1. BaAu5 in P6/mmm, substitutional Ca impurity at the Ba site, 1 of 6 replaced: DFT (r2SCAN) mean dopant–neighbour distance over the 18 closest atoms 3.532 Å, relative change in volume per atom -1.286 %